A Zn atom (neighbours O at 1.94, 1.98, 2.03 and 2.05 Å; nearest metal Zn at 2.97 Å) in amorphous In-Zn-O with In:Zn = 1:2 (non-defective cell, melt-quench realization 5) was studied in HSE06 ΔSCF on r2SCAN geometries (remark: not checked against measurements; a learned potential made the glass), where its Zn 2p chemical shift in binding energy, referenced to the average of all Zn sites in the defect-free film equals 0.19 eV. A Zn atom (bonded to 4 O at 1.98 to 2.22 Å; 2.5 Å from the defect's centre; 1.2 Å into the amorphous Al2O3 from the interface) at N on O's site with added H (charge +5; spin moment 1 μB; 1.1 Å into the amorphous InGaZn4O7 from the interface) in a stack of amorphous InGaZn4O7 with an amorphous Al2O3 overlayer was studied in HSE06 ΔSCF (remark: atoms' shifts narrowly missed their lab check; one small model of the interface; the mean of any spin-split line; includes a wider rearrangement of the stack; atoms move off their sites), where its XPS binding-energy shift of Zn 2p from the same atom's defect-free value equals 2.14 eV. Within LAK ΔSCF on r2SCAN geometries, a Zn atom (with a share of the trapped electrons; neighbours O at 2.02, 2.03 and 2.05 Å; nearest metal Zn at 2.43 Å; 2.4 Å from the defect) at an O vacancy (charge 0; the missing O was bonded to 1 Ga and 3 Zn; nearest metals Zn at 1.5 Å, Ga at 2.2 Å, Zn at 2.4 Å, Zn at 2.6 Å and Ga at 3.1 Å) in amorphous In-Ga-Zn oxide (In:Ga:Zn = 1:3:6) (remark: not checked against measurements; a learned potential made the glass; it may ionize in a larger cell) is found to have a Zn 2p chemical shift in binding energy, referenced to the average of all Zn sites in the defect-free film of -0.33 eV. Within r2SCAN ΔSCF, a Zn atom (neighbours O at 1.92, 1.99 and 2.00 Å; H at 1.78 Å; nearest metal In at 2.90 Å; 1.78 Å from the defect) at interstitial H (charge -1; as H on metal; nearest metals Zn at 1.8 Å, In at 1.9 Å, Ga at 2.9 Å, Zn at 2.9 Å and In at 3.1 Å) in amorphous In-Ga-Zn oxide (In:Ga:Zn = 1:4:1) (remark: not checked against measurements; a learned potential made the glass; usually not the lowest form at this charge; without the cell's charged background, about 0.2 eV higher per unit of positive charge) is found to have a Zn 2p chemical shift in binding energy, referenced to the average of all Zn sites in the defect-free film of 0.03 eV. Within PBEsol ΔSCF on HSE06 geometries, a Zn atom (bonded to 4 O at 1.84 to 2.13 Å; 5.4 Å from the defect's centre; 1.7 Å into the amorphous InGaZnO4 from the interface) at an O vacancy with added H (charge +3; 0.3 Å into the amorphous InGaZnO4 from the interface) in a stack of amorphous SiO2 on amorphous InGaZnO4 (model 2) (remark: atoms' shifts narrowly missed their lab check; one small model of the interface; includes a wider rearrangement of the stack; atoms move off their sites; the passivant doesn't stay bonded at the defect) is found to have a zinc 2p binding energy minus its average over the interior of the amorphous InGaZnO4 lacking the defect of 1.02 eV, an initial-state component of the Zn 2p binding-energy shift, referenced to the average peak position inside the pristine a-InGaZnO4 of 1.17 eV and a Zn 2p binding energy shift arising from final-state effects, relative to the average line inside the amorphous InGaZnO4 in the absence of the defect of -0.15 eV. A Zn atom (neighbours O at 1.94, 2.00 and 2.00 Å; H at 1.61 Å; nearest metal Ga at 2.81 Å; 1.61 Å from the defect) at an O vacancy with one H 2.2 Å away (charge -1; as H on metal; the missing O was bonded to 1 In, 1 Ga and 1 Zn; the metals nearest to the vacant site are In at 1.6 Å, Ga at 1.7 Å, Zn at 2.5 Å, Zn at 2.7 Å and Ga at 3.7 Å) in amorphous InGaZnO4 was studied in HSE06 ΔSCF on r2SCAN geometries (remark: not checked against measurements; a learned potential made the glass; metals trap two of the electrons, and in HSE06 such forms are almost never as stable as charge +1; without the cell's charged background, about 0.2 eV higher per unit of positive charge), where its Zn 2p chemical shift in binding energy, referenced to the average of all Zn sites in the defect-free film equals 0.26 eV. A Zn atom (neighbours O at 1.97, 2.00 and 2.06 Å; H at 1.63 Å; nearest metal Zn at 2.89 Å; 1.63 Å from the defect) at an O vacancy with one H 3.4 Å away (charge -1; as H on metal; the missing O was bonded to 4 Zn; the metals nearest to the vacant site are In at 1.8 Å, Zn at 1.9 Å, Zn at 1.9 Å, Zn at 2.7 Å and Zn at 3.1 Å) in amorphous In-Zn-O with In:Zn = 1:3 was studied in r2SCAN ΔSCF (remark: not checked against measurements; a learned potential made the glass; it may ionize in a larger cell; metals trap two of the electrons, and in HSE06 such forms are almost never as stable as charge +1; without the cell's charged background, about 0.2 eV higher per unit of positive charge), where its Zn 2p chemical shift in binding energy, referenced to the average of all Zn sites in the defect-free film equals 0.25 eV. Within LAK ΔSCF on r2SCAN geometries, a Zn atom (with a share of the trapped electrons; neighbours O at 1.95, 1.97 and 2.06 Å; nearest metal Zn at 2.52 Å; 4.14 Å from the defect) at interstitial H (charge -1; as a hydroxyl; nearest metals Zn at 2.3 Å, Zn at 2.4 Å, Zn at 2.6 Å, Ga at 2.6 Å and Zn at 2.6 Å) in amorphous Ga-Zn-O with Ga:Zn = 1:5 (remark: not checked against measurements; a learned potential made the glass; metals trap two of the electrons, and in HSE06 such forms are almost never as stable as charge +1; includes a lasting rearrangement of the glass; without the cell's charged background, about 0.2 eV higher per unit of positive charge) is found to have a Zn 2p chemical shift in binding energy, referenced to the average of all Zn sites in the defect-free film of 0.13 eV. Within PBEsol ΔSCF on r2SCAN geometries, zinc on the gallium site adjacent to scandium on the gallium site in wurtzite GaN (charge -1, atom: Zn with 4 N at 2.02 Å, part of the defect) (remark: such values missed their lab check, which had only other elements) is found to have a Zn 2p core-level binding energy shift relative to substitutional Zn on the Ga site in charge state -1 of 0.05 eV. A Zn atom (neighbours O at 1.89, 1.91, 1.98 and 2.38 Å; nearest metal Ga at 2.79 Å; 2.49 Å from the defect) at an O vacancy (charge +2; the missing O was bonded to 4 Zn; nearest metals Zn at 2.2 Å, Zn at 2.5 Å, Zn at 2.6 Å, Ga at 3.3 Å and Ga at 3.6 Å) in amorphous In-Ga-Zn-O (In:Ga:Zn = 1:1:2) was studied in HSE06 ΔSCF on r2SCAN geometries (remark: not checked against measurements; a learned potential made the glass; without the cell's charged background, about 0.2 eV higher per unit of positive charge), where its Zn 2p chemical shift in binding energy, referenced to the average of all Zn sites in the defect-free film equals 1.01 eV. Within HSE06 ΔSCF on r2SCAN geometries, a Zn atom (neighbours O at 1.97, 2.00 and 2.15 Å; H at 1.60 Å; nearest metal Zn at 2.77 Å; 1.6 Å from the defect) at interstitial H (charge -1; as H on metal; nearest metals Zn at 1.6 Å, Zn at 1.7 Å, In at 3.1 Å, In at 3.4 Å and Zn at 3.4 Å) in amorphous In-Ga-Zn-O (In:Ga:Zn = 5:1:6) (remark: not checked against measurements; a learned potential made the glass; usually not the lowest form at this charge; includes a lasting rearrangement of the glass; without the cell's charged background, about 0.2 eV higher per unit of positive charge) is found to have a Zn 2p chemical shift in binding energy, referenced to the average of all Zn sites in the defect-free film of 0.73 eV. A Zn atom (with a share of the trapped electrons; neighbours O at 1.90, 2.07 and 2.13 Å; nearest metal In at 2.56 Å; 3.78 Å from the defect) at interstitial H (charge -1; as a hydroxyl; nearest metals Zn at 2.5 Å, Zn at 2.7 Å, In at 2.7 Å, In at 3.0 Å and In at 3.0 Å) in amorphous In-Zn-O with In:Zn = 2:1 was studied in HSE06 ΔSCF on r2SCAN geometries (remark: not checked against measurements; a learned potential made the glass; the structure isn't a minimum in HSE06; it may ionize in a larger cell; metals trap two of the electrons, and in HSE06 such forms are almost never as stable as charge +1; includes a lasting rearrangement of the glass; without the cell's charged background, about 0.2 eV higher per unit of positive charge), where its Zn 2p chemical shift in binding energy, referenced to the average of all Zn sites in the defect-free film equals -0.11 eV. Within HSE06 ΔSCF on r2SCAN geometries, a Zn atom (with a share of the trapped electrons; neighbours O at 2.03, 2.06 and 2.06 Å; nearest metal Zn at 2.45 Å; 2.31 Å from the defect) at interstitial H (charge -1; as a hydroxyl; nearest metals Zn at 2.3 Å, Zn at 2.5 Å, Zn at 2.5 Å, Zn at 2.6 Å and Zn at 2.9 Å) in amorphous In-Ga-Zn oxide (In:Ga:Zn = 1:1:4) (remark: not checked against measurements; a learned potential made the glass; metals trap two of the electrons, and in HSE06 such forms are almost never as stable as charge +1; includes a lasting rearrangement of the glass; without the cell's charged background, about 0.2 eV higher per unit of positive charge) is found to have a Zn 2p chemical shift in binding energy, referenced to the average of all Zn sites in the defect-free film of 0.24 eV. Within r2SCAN ΔSCF, a Zn atom (with a share of the trapped electrons; neighbours O at 1.85 and 2.10 Å; nearest metal Zn at 2.42 Å; 3.02 Å from the defect) at interstitial H (charge -1; as a hydroxyl; nearest metals Zn at 2.4 Å, Zn at 2.4 Å, In at 2.6 Å, Zn at 2.7 Å and In at 2.9 Å) in amorphous In-Zn-O with In:Zn = 1:5 (remark: not checked against measurements; a learned potential made the glass; it may ionize in a larger cell; metals trap two of the electrons, and in HSE06 such forms are almost never as stable as charge +1; without the cell's charged background, about 0.2 eV higher per unit of positive charge) is found to have a Zn 2p chemical shift in binding energy, referenced to the average of all Zn sites in the defect-free film of 0.14 eV. A Zn atom (neighbours O at 1.90, 2.03, 2.04 and 2.05 Å; nearest metal Zn at 2.79 Å; 3.89 Å from the defect) at interstitial H (charge +1; as a hydroxyl; nearest metals Ga at 2.4 Å, Zn at 2.6 Å, Ga at 3.2 Å, Zn at 3.4 Å and Zn at 3.6 Å) in amorphous Ga-Zn oxide (Ga:Zn = 1:1) was studied in r2SCAN ΔSCF (remark: not checked against measurements; a learned potential made the glass; includes a lasting rearrangement of the glass; without the cell's charged background, about 0.2 eV higher per unit of positive charge), where its Zn 2p chemical shift in binding energy, referenced to the average of all Zn sites in the defect-free film equals 0.02 eV. Within PBEsol ΔSCF on r2SCAN geometries, a hydrogen interstitial defect adjacent to nitrogen on the selenium site in zinc blende ZnSe in F-43m, #216 (charge 0, atom: Zn with 1 N at 1.99 Å and 3 Se at 2.48 to 2.54 Å, 2.0 Å from the defect) (remark: such values missed their lab check, which had only other elements) is found to have a Zn 2p core-level shift (CLS) referenced to the ideal bulk crystal of -0.26 eV. A Zn atom (neighbours O at 1.90, 2.00 and 2.05 Å; H at 1.62 Å; nearest metal In at 2.75 Å; 1.62 Å from the defect) at an O vacancy holding one H (charge -1; as H on metal; the missing O was bonded to 3 In and 1 Zn; nearest metals In at 2.0 Å, In at 2.0 Å, Zn at 2.3 Å, In at 2.5 Å and In at 3.7 Å) in amorphous In-Ga-Zn-O (In:Ga:Zn = 5:1:3) was studied in r2SCAN ΔSCF (remark: not checked against measurements; a learned potential made the glass; it may ionize in a larger cell; metals trap two of the electrons, and in HSE06 such forms are almost never as stable as charge +1; without the cell's charged background, about 0.2 eV higher per unit of positive charge), where its Zn 2p chemical shift in binding energy, referenced to the average of all Zn sites in the defect-free film equals -0.50 eV. A Zn atom (bonded to 3 O at 1.84 to 2.02 Å; 2.2 Å from the defect's centre; 7.0 Å into the amorphous In3GaZn2O8 from the other interface) at an O vacancy (charge +2; 6.8 Å into the amorphous In3GaZn2O8 from the interface) in a stack of amorphous In3GaZn2O8 with an amorphous Al2O3 overlayer was studied in HSE06 ΔSCF (remark: atoms' shifts narrowly missed their lab check; one small model of the interface; includes a wider rearrangement of the stack; an unsure alignment), where its XPS binding-energy shift of Zn 2p from the same atom's defect-free value equals 1.23 eV. Within LAK ΔSCF on r2SCAN geometries, a Zn atom (neighbours O at 2.01, 2.03, 2.06, 2.15 and 2.38 Å; nearest metal Zn at 2.98 Å) in amorphous Ga-Zn-O with Ga:Zn = 5:1 (non-defective cell, melt-quench realization 6) (remark: not checked against measurements; a learned potential made the glass) is found to have a Zn 2p chemical shift in binding energy, referenced to the average of all Zn sites in the defect-free film of 0.05 eV.